With r²SCAN+rVV10, we obtain for the band of the O-H stretch of weakly hydrogen-bonded OH bonded to Si (2 modes per cell) at the reacting site after the step O-SiMe3* + HfCl4 → O-HfCl3* + SiMe3Cl (earlier: SiMe3(NMe2) binds at O-H and loses NMe2 as HNMe2) on α-cristobalite SiO2(101) with 4.9 single silanols per nm² (1.6 nm² cell) (remark: the product may have lower forms) a mean internuclear distance r of the bonds taking part in the stretch of 0.963 angstrom, a Cartesian force constant of the bonded pair projected onto the bond axis of 49.1 eV/Å² and a length of the H···Cl or H···O hydrogen bond of 2.53 angstrom.